Simulation summary

compound	space group	system	method	result
Y$_2$GeTe$_4$	C2/m, monoclinic	-	Boltzmann equation in r2SCAN+rVV10	r2SCAN BTE coherent share of κ$_{lat}$ at 300 K 21.02 %; ratio of the largest to the smallest principal lattice thermal conductivity at 300 K in r2SCAN with van der Waals interactions 1.37; κ$_{lat}$ along the lowest-conductivity axis (T = 300 K, r2SCAN+rVV10) 0.73 W/(m K); mean phonon Γ/ω (r2SCAN+vdW, 300 K) 6.1 %; Tr(κ$_L$)/3 at 300 K from DFT (r2SCAN) and the Boltzmann transport equation 0.85 W/(m K)
BiZrO4	P-1	(01-1) surface	r2SCAN	surface energy γ 0.7 J/m2